{"compound": "amorphous InGaZnO4 (a-InGaZnO4)", "system": "O atom (bonded to 1 In and 3 Zn; 3.10 Å from the defect) at interstitial H (charge -1; as H on metal; nearest metals Zn at 1.6 Å, Zn at 1.8 Å, In at 2.7 Å, In at 2.7 Å and Zn at 3.2 Å)", "method": "HSE06 on r2SCAN geometries", "remark": "such values missed their lab check; a learned potential made the glass; usually not the lowest form at this charge; includes a lasting rearrangement of the glass", "quadrupole coupling C_Q of ¹⁷O [MHz]": 1.40}